DFT results

With DFT-LDA, we obtain for a two-dimensional structure of BiSbSe2Te (P2/m) (N = 2 layers) an ionization energy of 5.38 eV. With r2SCAN+rVV10, we obtain for a (100) slab of Sr2MgB2O6 (C2/m) (film thickness 8.0 Å) an ionization energy of 4.67 eV. With r2SCAN meta-GGA, we obtain for a (100) slab of Mg3SSe2 (I-4m2) (film thickness 4.1 Å) an ionization energy of 6.40 eV. Calculations on a two-dimensional structure of Sb2S3 (R-3m) (N = 2 layers) with HSEsol yield an ionization energy of 5.95 eV. Calculations on the (010) surface of PtPdSe4 (P21/c) (5.9 Å film) with GGA-PBEsol yield an ionization energy of 5.21 eV. With GGA-PBE, we obtain for a (11-20) slab of CaZn2Sb2 (P-3m1) (film thickness 8.7 Å) an ionization energy of 3.93 eV. With GGA-PBEsol, we obtain for a two-dimensional structure of ordered Al0.75Ga0.25Te0.5Se0.25S0.25 (remark: doubtful) an ionization energy of 5.04 eV. Calculations on a (100) slab of tetragonal ZrO2 (film thickness 21.7 Å) with HSE06@PBE yield an ionization energy of 7.12 eV.